Relaxed structures from a DFT study of Ca on Al's site next to interstitial Cu in Al2O3 (R-3c)

They can include metastable forms, forms that only their symmetry keeps from distorting, and reference structures, such as a clean host or a free molecule. Many lattices were held, and may come from another functional. Learned potentials proposed many of the starting structures, and made any amorphous part.

A supercell with the defect (75 Al, 1 Ca, 1 Cu and 114 O atoms, charge +2, net moment 2 μB), relaxed in HSE06:
191
Lattice="4.7596 10.9917 -4.3321 7.1393 -9.6178 -4.3321 -11.8989 -1.374 -4.3321" pbc="T T T"
Ca 0.01 -0.03 -11.349
Al -2.461 1.414 -10.951
Al 0.019 -2.775 -10.571
Al 2.402 1.395 -10.591
O -3.103 -5.372 -9.75
O -3.123 -2.867 -9.751
O 4.036 -1.272 -9.754
O 6.203 -0.006 -9.751
O 4.041 1.264 -9.751
O -3.104 5.349 -9.758
O -0.931 -4.124 -9.73
O 1.67 -2.876 -9.731
O -3.222 0.028 -9.734
O 1.535 0.052 -9.651
O -0.848 1.372 -9.702
O -3.151 2.766 -9.737
O 1.674 2.885 -9.741
O -0.945 4.119 -9.742
O -0.724 -1.33 -9.629
Al -4.749 -5.46 -8.915
Al 0 -5.489 -8.895
Al -2.356 -1.477 -8.894
Al 2.407 -1.379 -8.901
Al 7.108 -1.383 -8.915
Al -4.861 2.771 -8.909
Al 0.07 2.809 -8.913
Al 4.745 2.752 -8.915
Al -2.366 6.876 -8.911
Cu -2.391 1.376 -8.648
Al -4.728 -8.164 -8.459
Al 0.1 -0.044 -8.471
Al 9.468 -0.045 -8.465
Al -2.376 -4.143 -8.415
Al 2.38 -4.115 -8.417
Al -4.831 -0.064 -8.418
Al 4.745 -0.001 -8.435
Al 2.397 4.136 -8.423
Al -2.403 4.208 -8.417
Al -4.713 8.202 -8.445
O 9.963 1.534 -7.755
O -3.685 -9.351 -7.625
O -6.422 -8.308 -7.632
O -1.559 -8.313 -7.567
O -4.024 -6.7 -7.579
O 0.743 -6.737 -7.59
O -6.201 -5.461 -7.592
O -1.451 -5.487 -7.572
O 3.31 -5.483 -7.576
O -4.025 -4.208 -7.583
O 0.727 -4.225 -7.571
O 5.495 -4.231 -7.586
O -6.407 -2.626 -7.595
O 3.117 -2.638 -7.579
O 7.869 -2.627 -7.588
O -3.815 -1.362 -7.582
O 0.939 -1.38 -7.555
O 5.675 -1.372 -7.587
O 10.443 -1.353 -7.562
O -6.427 -0.12 -7.576
O 3.126 -0.119 -7.556
O 7.837 -0.103 -7.578
O -1.628 -0.007 -7.561
O -3.973 1.407 -7.559
O 0.693 1.507 -7.578
O 5.448 1.489 -7.586
O -6.197 2.709 -7.582
O -1.572 2.73 -7.555
O 3.284 2.75 -7.577
O 7.928 2.784 -7.608
O -4.037 3.97 -7.588
O 0.702 3.999 -7.579
O 5.46 4.013 -7.576
O -6.424 5.488 -7.559
O -1.63 5.607 -7.583
O 3.1 5.611 -7.571
O -3.794 6.823 -7.603
O 0.92 6.865 -7.575
O -6.258 7.832 -7.626
O -1.655 8.127 -7.588
O -4.047 9.723 -7.579
O -1.669 -2.626 -7.539
Al -7.103 -6.804 -6.792
Al 7.061 1.375 -6.789
Al -2.361 -6.869 -6.748
Al 2.367 -6.849 -6.744
Al -4.773 -2.75 -6.739
Al 0.011 -2.745 -6.728
Al 4.759 -2.744 -6.748
Al 9.522 -2.738 -6.738
Al -7.154 1.363 -6.727
Al 2.383 1.362 -6.744
Al -4.773 5.498 -6.742
Al 0.004 5.501 -6.728
Al 4.749 5.5 -6.741
Al -2.397 9.609 -6.746
Al -2.377 1.365 -6.376
Al 2.327 -9.622 -6.273
Al -4.736 -5.479 -6.263
Al -0.003 -5.482 -6.252
Al 4.77 -5.475 -6.252
Al -7.149 -1.378 -6.258
Al 2.384 -1.371 -6.256
Al 7.133 -1.379 -6.277
Al -9.502 2.77 -6.267
Al 4.732 2.752 -6.261
Al -2.383 6.861 -6.26
Al 2.375 6.863 -6.253
Al 7.137 6.856 -6.289
Al -2.402 -1.431 -6.205
Al 0.052 2.746 -6.217
Al -4.788 2.784 -6.213
O 3.981 -9.751 -5.516
O -10.422 1.411 -5.465
O 6.433 8.324 -5.474
O 1.626 -8.118 -5.431
O 6.433 -8.131 -5.422
O 3.825 -6.862 -5.445
O -0.919 -6.848 -5.402
O -3.11 -5.604 -5.402
O 1.652 -5.594 -5.413
O 6.424 -5.584 -5.416
O -5.492 -4.015 -5.421
O -0.733 -3.997 -5.406
O 4.037 -4.006 -5.416
O -8.054 -2.761 -5.424
O -3.32 -2.767 -5.403
O 1.453 -2.738 -5.408
O 6.216 -2.736 -5.427
O -10.256 -1.491 -5.376
O -5.489 -1.491 -5.434
O -0.74 -1.462 -5.418
O 4.032 -1.486 -5.416
O -7.857 0.116 -5.419
O 1.65 0.118 -5.416
O 6.426 0.123 -5.419
O -5.656 1.364 -5.426
O 3.839 1.372 -5.41
O -7.845 2.646 -5.429
O 1.668 2.633 -5.41
O 6.412 2.613 -5.395
O -5.487 4.239 -5.398
O -0.742 4.209 -5.429
O 4.029 4.23 -5.403
O -3.297 5.48 -5.428
O 1.45 5.487 -5.421
O 6.208 5.49 -5.435
O -0.734 6.744 -5.417
O 4.024 6.747 -5.415
O 1.633 8.346 -5.416
O 3.843 9.614 -5.383
O -3.092 0.072 -5.343
O -0.903 1.403 -5.337
O -3.141 2.632 -5.341
Al 4.73 -8.275 -4.774
Al -2.382 -4.128 -4.56
Al 2.385 -4.103 -4.586
Al -9.499 0.047 -4.574
Al -4.777 -0.025 -4.558
Al 4.736 -0.009 -4.577
Al -2.379 4.144 -4.551
Al 2.374 4.121 -4.567
Al 4.798 8.195 -4.577
Al 0.023 -0.01 -4.548
Al 2.327 -6.84 -4.112
Al -4.766 -2.762 -4.088
Al 0 -2.758 -4.084
Al 4.762 -2.733 -4.11
Al -7.113 1.392 -4.088
Al 2.389 1.374 -4.085
Al 0.007 5.503 -4.089
Al 4.728 5.471 -4.086
Al -2.381 1.375 -3.908
O 0.925 -4.135 -3.262
O 3.122 -2.87 -3.266
O -4.049 -1.279 -3.27
O -6.219 -0.01 -3.262
O 3.116 2.865 -3.256
O 0.921 4.129 -3.271
O 3.123 -5.396 -3.242
O -1.653 -2.859 -3.245
O 0.728 -1.268 -3.248
O -1.446 -0.01 -3.215
O 3.296 -0.009 -3.243
O -4.054 1.264 -3.234
O 0.741 1.252 -3.244
O -1.64 2.87 -3.21
O 3.094 5.385 -3.249
Al -2.403 -1.39 -2.421
Al 2.38 -1.396 -2.414
Al 0.041 2.756 -2.414
Al 0.02 -0.021 -1.916
